Relaxed structures from a DFT study of a Ga vacancy near the interface of Al2SiO5 on GaN(0001)

They can include metastable forms and reference structures, such as a clean host or a free molecule. Learned potentials proposed many of the starting structures, and made any amorphous part.

A periodic cell (Al60Ga149H8N150O152Si30, charge +4, net moment 1 μB), relaxed in HSE06:
549
Lattice="11.037 11.47 0 -11.92 11.47 0 0.5053 -0.5656 23.5528" pbc="T T T"
N 0.456 1.659 0.04
N 4.963 6.278 0.033
N -10.485 10.132 0.045
N -8.333 12.389 0.045
N 3.144 12.393 0.044
N 2.688 3.963 0.11
N -3.412 5.553 0.089
N -1.203 7.85 0.075
N -4.244 8.599 0.067
N 7.238 8.596 0.086
N 0.993 10.137 0.062
N -2.1 10.87 0.099
N 9.38 10.865 0.086
N 0.02 13.135 0.083
N 2.248 15.431 0.099
N -3.853 17.018 0.123
N -1.641 19.31 0.076
Ga 3.631 7.543 0.542
Ga -3.464 12.187 0.508
Ga 8.018 12.192 0.49
Ga -6.538 12.953 0.51
Ga 4.946 12.953 0.493
Ga 7.126 15.201 0.539
Ga 3.199 18.996 0.531
Ga -0.803 3.003 0.62
Ga 1.4 5.294 0.625
Ga -1.608 6.006 0.607
Ga -4.787 6.819 0.631
Ga -5.632 9.826 0.566
Ga 5.852 9.841 0.564
Ga -8.662 10.545 0.582
Ga 2.815 10.559 0.597
Ga -4.354 15.198 0.574
Ga -7.425 15.982 0.606
Ga 4.061 15.98 0.583
Ga 0.977 16.766 0.635
Ga -2.044 17.475 0.624
Ga 0.575 8.337 0.663
Ga -2.544 9.079 0.734
Ga -11.809 11.379 0.706
Ga -0.332 11.379 0.731
Ga -9.691 13.652 0.676
Ga 1.802 13.66 0.696
Ga -1.236 14.472 0.663
Ga -5.229 18.294 0.655
Ga 0.145 19.798 0.652
Ga -2.974 20.551 0.733
N -3.873 3.743 2.51
N -7.853 7.56 2.536
N -5.624 9.877 2.538
N 5.857 9.887 2.537
N -3.441 12.157 2.502
N 8.039 12.161 2.48
N -6.513 12.913 2.51
N 4.964 12.914 2.48
N -0.781 2.984 2.577
N 1.429 5.299 2.586
N -1.646 6.045 2.574
N -4.751 6.81 2.591
N 3.625 7.568 2.567
N 0.566 8.337 2.601
N -8.71 10.611 2.552
N 2.763 10.621 2.567
N -11.812 11.38 2.631
N -9.623 13.658 2.609
N 1.857 13.663 2.624
N -1.224 14.451 2.618
N -4.315 15.209 2.561
N -7.403 15.969 2.615
N 4.074 15.969 2.556
N 0.991 16.765 2.592
N -2.083 17.51 2.589
N -5.19 18.284 2.628
N 0.128 19.8 2.592
N -2.526 9.101 2.656
N -0.338 11.378 2.655
N -2.959 20.571 2.653
Ga 5.401 14.701 3.147
Ga 0.528 1.705 3.228
Ga -2.559 2.476 3.153
Ga 2.73 3.99 3.173
Ga -0.337 4.769 3.2
Ga -3.425 5.527 3.171
Ga -6.525 6.286 3.165
Ga 4.953 6.304 3.174
Ga 1.88 7.065 3.219
Ga -1.197 7.817 3.234
Ga -4.315 8.588 3.205
Ga 7.17 8.615 3.196
Ga -7.39 9.335 3.171
Ga 4.093 9.359 3.168
Ga -10.463 10.113 3.219
Ga 1.014 10.116 3.241
Ga -2.117 10.894 3.232
Ga 9.363 10.906 3.21
Ga -5.19 11.642 3.167
Ga 6.284 11.666 3.162
Ga -8.279 12.385 3.175
Ga 3.214 12.4 3.189
Ga -2.993 13.929 3.179
Ga -6.073 14.688 3.167
Ga 2.319 15.468 3.188
Ga -0.764 16.239 3.22
Ga -3.852 17.001 3.175
Ga 1.455 18.531 3.225
Ga -1.631 19.288 3.233
Ga 0.1 13.169 3.252
N -2.53 2.481 5.114
N -3.41 5.533 5.137
N -6.514 6.293 5.131
N -7.387 9.354 5.149
N -5.172 11.639 5.145
N 6.296 11.659 5.132
N -8.28 12.392 5.146
N 5.412 14.707 5.112
N 0.558 1.707 5.182
N 2.731 3.984 5.157
N -0.317 4.771 5.156
N 4.974 6.313 5.217
N 1.878 7.068 5.178
N -1.187 7.836 5.192
N -4.301 8.594 5.168
N 7.185 8.619 5.164
N 4.098 9.378 5.151
N -10.467 10.121 5.176
N 1.01 10.119 5.201
N -2.099 10.895 5.188
N 9.386 10.902 5.162
N 3.209 12.409 5.155
N 0.117 13.165 5.207
N -2.972 13.935 5.16
N -6.055 14.694 5.207
N 2.319 15.462 5.153
N -0.76 16.233 5.181
N -3.837 17.009 5.157
N 1.446 18.533 5.178
N -1.634 19.299 5.192
Ga -3.863 3.746 5.743
Ga 4.482 4.502 5.658
Ga 6.789 6.84 5.721
Ga 3.616 7.627 5.743
Ga -6.525 12.86 5.727
Ga -4.249 15.235 5.734
Ga 0.123 -0.08 5.788
Ga 2.323 2.188 5.799
Ga -0.771 2.99 5.768
Ga 1.43 5.289 5.79
Ga -1.646 6.042 5.768
Ga -4.753 6.797 5.755
Ga -7.815 7.565 5.781
Ga 0.572 8.346 5.84
Ga -2.534 9.099 5.791
Ga 8.959 9.12 5.782
Ga -5.63 9.85 5.791
Ga 5.857 9.887 5.793
Ga -8.707 10.609 5.814
Ga 2.772 10.642 5.815
Ga -0.326 11.379 5.825
Ga -3.416 12.156 5.801
Ga 8.061 12.184 5.756
Ga 4.97 12.94 5.76
Ga 1.894 13.686 5.798
Ga -1.196 14.448 5.787
Ga 4.09 15.981 5.754
Ga 1.018 16.744 5.785
Ga -2.066 17.515 5.793
Ga 0.14 19.813 5.809
N 0.136 -0.076 7.747
N -0.735 3.002 7.725
N -3.853 3.75 7.699
N 4.509 4.512 7.733
N -1.614 6.048 7.718
N -4.752 6.803 7.716
N -7.811 7.565 7.733
N 3.657 7.597 7.749
N 8.969 9.112 7.745
N 8.078 12.196 7.701
N -6.523 12.909 7.727
N 4.963 12.948 7.712
N 4.084 15.984 7.712
N 1.016 16.746 7.741
N 2.361 2.184 7.784
N 1.474 5.305 7.754
N 6.77 6.842 7.755
N 0.622 8.346 7.814
N -2.518 9.099 7.757
N -5.629 9.874 7.763
N 5.865 9.874 7.769
N -8.7 10.621 7.796
N 2.778 10.623 7.789
N -0.331 11.371 7.799
N -3.409 12.177 7.771
N 1.89 13.677 7.775
N -1.199 14.45 7.753
N -4.276 15.256 7.79
N -2.086 17.505 7.762
N 0.151 19.826 7.769
Ga 4.988 6.32 7.901
Ga -6.056 14.696 7.898
Ga -2.507 2.509 8.338
Ga -3.397 5.54 8.287
Ga -4.291 8.573 8.34
Ga 9.39 10.926 8.335
Ga 6.309 11.704 8.309
Ga 5.411 14.734 8.344
Ga -1.613 19.304 8.343
Ga 0.552 1.706 8.37
Ga 2.732 3.987 8.352
Ga -0.298 4.78 8.365
Ga -6.514 6.278 8.379
Ga -1.169 7.826 8.358
Ga 7.219 8.642 8.407
Ga -7.394 9.316 8.417
Ga 4.103 9.365 8.436
Ga -10.476 10.141 8.43
Ga -2.102 10.868 8.421
Ga -5.181 11.662 8.359
Ga 3.233 12.407 8.395
Ga 0.122 13.16 8.373
Ga -2.94 13.946 8.37
Ga 2.343 15.475 8.377
Ga -0.731 16.232 8.352
Ga -3.844 17.064 8.399
Ga 1.476 18.527 8.37
Ga 1.933 7.061 8.456
Ga 1.02 10.142 8.47
Ga -8.244 12.372 8.472
N -3.364 5.558 10.212
N 6.313 11.745 10.228
N 0.54 1.71 10.325
N -2.48 2.553 10.297
N 2.504 3.902 10.296
N -0.256 4.796 10.324
N -6.522 6.253 10.339
N -1.11 7.816 10.296
N -4.282 8.546 10.306
N 9.368 10.992 10.273
N -5.179 11.693 10.274
N 0.112 13.14 10.339
N 5.412 14.756 10.295
N -0.714 16.22 10.313
N 1.48 18.521 10.306
N -1.585 19.282 10.289
N 2.057 7.058 10.442
N 7.306 8.714 10.374
N -7.39 9.28 10.39
N 4.118 9.335 10.387
N -10.528 10.156 10.445
N -2.155 10.871 10.41
N 3.244 12.401 10.373
N -2.919 13.984 10.36
N 2.332 15.468 10.351
N -3.841 17.146 10.402
N 1.015 10.174 10.482
N -8.221 12.304 10.467
N -6.281 15.303 10.648
Ga -3.844 3.815 10.845
N 4.835 4.549 10.823
Ga -5.583 9.799 10.831
Ga -1.625 6.054 10.859
Ga -4.738 6.745 10.852
Ga 9.104 9.211 10.935
Ga 5.896 9.97 10.875
Ga 8.04 12.261 10.876
Ga 5.007 12.967 10.924
Ga 1.891 13.673 10.88
Ga 1.052 16.769 10.948
Ga -1.96 17.541 10.908
Ga 0.165 19.783 10.921
Ga 0.03 -0.022 11.012
Ga 2.315 2.101 10.953
Ga -0.732 3.035 10.966
Ga 0.617 8.34 10.978
Ga -2.51 9.012 10.998
Ga -0.407 11.396 11.039
Ga -3.464 12.189 10.967
Ga -1.093 14.457 10.985
Ga -3.907 15.393 11.031
Ga 4.092 15.972 11.044
Ga 1.459 5.332 11.071
Ga -7.818 7.489 11.107
Ga -8.749 10.485 11.11
Ga 2.836 10.645 11.11
Ga 7.142 7.121 11.359
Ga 3.639 7.744 11.373
Ga -6.572 12.207 11.481
O 5.388 6.993 11.854
H -2.323 20.668 12.386
H -2.43 8.611 12.475
O -5.707 10.645 12.505
O -4.669 6.363 12.629
O 5.798 10.439 12.586
O -3.88 3.837 12.694
O -1.706 5.699 12.697
O 7.879 12.556 12.744
O 1.817 13.511 12.736
O -2.105 16.888 12.706
O 0.469 19.62 12.721
O 2.115 1.92 12.76
O 0.858 8.217 12.79
O 10.59 11.833 12.846
O -3.631 12.657 12.816
O 5.04 13.311 12.781
O -4.461 15.402 12.764
O 0.785 16.898 12.848
O -0.399 3.173 12.882
O 1.144 5.496 12.937
O 3.191 10.327 12.886
O -8.309 10.467 12.898
O -0.866 11.842 12.873
O -6.534 13.384 12.879
O -0.754 14.56 12.885
O 3.714 15.626 12.91
O 3.119 18.539 12.886
O 3.688 4.011 13.107
O -4.05 18.559 13.249
O 3.416 7.339 13.257
Al 6.695 13.745 13.397
Al 0.509 1.747 13.546
Al -0.402 4.837 13.528
Al -3.312 5.46 13.497
Al 0.215 13.169 13.527
Al -4.882 13.768 13.487
Al -0.673 16.213 13.505
Al 3.452 13.69 13.585
Al -3.694 16.842 13.566
Al 5.172 7.156 13.665
Al 8.995 11.597 13.749
Al -8.25 13.744 13.697
O 8.036 10.037 13.778
O -3.482 10.163 13.823
Al -2.456 11.685 13.844
Al 1.737 18.089 13.812
Al 2.005 6.613 14.028
Si 6.355 10.033 13.999
Si -5.156 10.179 13.975
Al -5.196 7.071 14.179
Si 0.453 8.886 14.201
Si -0.012 20.177 14.157
O -5.666 8.701 14.263
O 5.369 5.614 14.448
O 5.95 8.516 14.376
O -1.087 9.065 14.424
Si -8.768 10.766 14.413
Si 2.833 10.764 14.388
Si 3.842 16.216 14.448
O -1.574 20.023 14.399
Si 4.089 4.649 14.519
Al 8.611 8.499 14.462
O -10.293 10.107 14.459
O 1.28 10.236 14.491
O -3.436 7.119 14.553
O 3.071 12.326 14.607
Al -2.74 8.717 14.744
O -8.588 12.333 14.679
O 5.096 17.103 14.816
O -2.74 4.56 14.884
O 0.668 18.934 15.039
O 0.996 7.602 15.144
O -5.546 11.198 15.12
O 6.771 13.802 15.076
O -4.767 13.94 15.141
O 3.703 14.688 15.114
O -3.437 16.326 15.149
O 2.499 16.933 15.102
O 0.697 1.728 15.216
O 6.048 11.061 15.155
O 0.353 13.152 15.192
O -0.815 16.669 15.233
O -0.312 5.3 15.278
O 2.858 5.487 15.266
O 9.221 12.088 15.34
O -7.828 14.673 15.323
O -2.28 12.268 15.411
O 3.537 10.242 15.836
O -8.013 10.259 15.838
Si -1.736 4.822 16.049
O 8.309 8.858 16.128
Si -2.19 16.267 16.097
O -3.015 9.358 16.284
Al -0.378 18.256 16.449
Al 0.005 6.817 16.536
Al 1.099 0.952 16.646
Al 5.19 11.015 16.64
Al 0.696 12.4 16.645
Si -5.247 13.924 16.635
Si 6.336 13.855 16.573
Al -6.338 11.076 16.659
Al 3.368 13.816 16.716
O 4.972 12.922 16.805
O -1.889 14.845 16.837
O -1.427 3.492 16.909
O -10.702 10.684 16.927
Al 9.029 12.52 16.935
O -6.576 12.953 16.886
Al -8.205 13.85 16.907
O -1.81 6.203 16.954
O 0.809 10.673 16.954
Al -2.444 12.799 16.995
O 1.209 15.029 16.998
Al 2.278 16.48 16.988
O -2.146 17.593 17.047
O 1.629 3.499 17.101
Al 2.651 4.993 17.124
O 6.184 15.293 17.223
O -0.796 19.742 17.243
O 2.346 12.493 17.292
O -5.439 15.365 17.26
O -0.372 8.27 17.418
Al -8.852 10.648 17.414
Al 2.675 10.648 17.408
O -9.205 12.487 17.386
O 0.99 17.686 17.415
O 1.387 6.228 17.495
O 7.415 13.017 17.542
Si 8.105 9.497 17.578
O -4.129 13.125 17.567
O -4.803 6.771 17.732
O 6.53 10.037 17.678
O -4.986 10.175 17.74
Al -0.296 14.747 17.738
O 3.564 15.321 17.697
O 3.418 18.054 17.711
Al 0.08 3.256 17.795
O 3.843 6.588 17.769
O 6.669 6.714 17.794
Si -3.371 9.743 17.756
O -0.306 1.362 17.871
O 3.915 3.858 17.909
O -0.64 12.897 17.884
Si -0.063 20.932 17.941
Si 0.391 9.499 18.015
O 8.988 10.956 17.969
Al -3.089 6.763 18.229
O 2.012 9.08 18.224
O -7.293 10.779 18.212
O 4.249 10.777 18.201
O -2.551 11.205 18.172
O 1.548 20.52 18.175
Al -3.526 18.131 18.252
Si -6.187 6.874 18.531
Al 2.384 7.353 18.503
Al 1.955 18.798 18.459
Si 5.284 6.872 18.578
Al 5.113 15.523 18.581
O 8.5 8.379 18.665
O -3.051 8.488 18.72
Al -6.413 15.549 18.686
Al -6.053 10.048 19.22
Al 5.497 10.036 19.202
O -0.244 10.26 19.249
Al 10.221 11.516 19.219
O -0.671 15.591 19.193
O -0.694 21.623 19.22
O -0.221 4.099 19.286
O -2.686 5.357 19.282
O -6.521 8.289 19.273
O 4.977 8.297 19.307
Al -1.211 11.656 19.267
O -3.168 16.724 19.294
Al -4.396 13.192 19.434
Al 7.064 13.18 19.398
O -2.772 13.989 19.519
O 4.924 17.022 19.542
O -2.402 2.589 19.55
O 5.336 5.578 19.626
O 5.705 14.237 19.628
Si -1.797 4.129 19.737
O -5.737 14.276 19.685
Si -2.205 15.545 19.724
O 6.743 11.477 19.9
O -4.815 11.533 19.977
O 2.068 6.986 20.107
O 1.616 18.424 20.063
O -0.851 0.868 20.851
O -1.261 12.371 20.933
O -6.132 10.009 21.079
O 5.372 10.038 21.07
O 1.387 2.565 21.31
O 2.314 4.725 21.329
O -2.087 7.324 21.304
O -10.199 11.084 21.304
O 1.3 11.108 21.337
O 0.946 14.04 21.333
O -1.828 15.284 21.341
O 1.872 16.188 21.324
O -2.541 18.763 21.312
O -1.436 3.841 21.36
O -5.122 7.47 21.351
O 6.35 7.489 21.386
O -8.555 9.034 21.376
O 2.94 9.077 21.391
O -3.45 9.833 21.363
O 8.054 9.822 21.357
O 7.142 13.347 21.362
O -4.286 13.427 21.391
O 4.137 14.046 21.434
Al -2.098 2.136 21.509
Al 0.424 4.232 21.545
Al -5.812 5.849 21.51
O 0.277 6.03 21.491
Si 2.41 6.35 21.535
Al -6.875 8.421 21.535
Al 4.609 8.453 21.542
O 0.241 8.654 21.474
Si -4.729 10.783 21.488
Si 6.784 10.795 21.467
O -7.328 14.079 21.457
Si 5.759 14.363 21.533
O 6.23 15.901 21.489
O -0.169 17.485 21.488
Si 1.975 17.815 21.503
O 3.609 18.134 21.505
O -0.215 20.104 21.471
Al 5.652 5.873 21.553
O 4.043 6.691 21.561
Al -2.507 13.603 21.57
Si -5.7 14.396 21.557
Al 0.005 15.699 21.603
O -5.248 15.938 21.55
Al 0.791 0.978 21.724
Al -3.556 8.122 21.727
Al 7.926 8.118 21.747
Al 3.022 3.2 21.809
Si -9.966 9.583 21.82
Si 1.523 9.601 21.838
Al 0.371 12.459 21.778
Al 2.587 14.666 21.807
Si -0.605 7.326 21.869
Si -1.054 18.777 21.87
H -2.932 4.997 22.623
H -1.589 10.224 22.634
H 9.887 10.214 22.622
H -7.867 11.832 22.579
H 3.594 11.83 22.578
H -3.393 16.461 22.657
N -4.747 11.117 23.267
N 6.745 11.112 23.253
N -2.027 1.924 23.413
N 2.306 6.522 23.401
N 5.863 14.152 23.43
N 1.874 17.987 23.376
N 0.204 4.171 23.511
N -6.002 5.706 23.534
N -6.847 8.73 23.501
N 4.632 8.744 23.517
N -2.464 13.4 23.467
N -5.615 14.157 23.468
N -0.234 15.639 23.543
